1. Si₂Ge≡Ge• centre near the SiO2/relaxed Si0.25Ge0.75(001) interface, 1.4 Å into the Si0.25Ge0.75 from interface 1, total charge 0, reaction: Ge-H → bare Ge + H in a nearby bond: r2SCAN (remark: one path at one site in one model; the same calculation in HSE06 missed its lab check) reaction energy (final less initial state) 1.53 eV
2. an O vacancy near the interface of SiO2 on the polar faces of GaN, 6.1 Å into the amorphous SiO2 from interface 1, the Ga face, (0001), of GaN against SiO2, total charge 0, reaction: Si-Si + a free H atom → Si• + H-Si, or a bridge of H: RPBE (remark: one path at one site in one model; the start was held apart, and is no minimum; not checked against measurements) reaction energy (final less initial state) -1.63 eV